First-principles data

Q: What does r²SCAN give for LaMnO6Ti2 (space group P42/nmc)?
A: The calculated band-gap energy is 0.00 eV.

Task: estimate the r²SCAN result for the Ga7Pd16Zr6(2 1 0) surface (space group Fm-3m).
Answer: surface energy γ 1.70 J m⁻²